AM05 gives CsTlInNbTe4 in I222, no. 23 a volume of 39.2 A^3/atom.
PBEsol predicts that BeCu2PbTe4 in I-4, no. 82 has a volume of 27.1 A^3/atom.
r2SCAN-L predicts that AlIrZn2 in I-4m2, no. 119 has a volume of 13.9 A^3/atom.
rVV10 gives GeH2 in P43212, no. 96 a volume of 13.1 A^3/atom.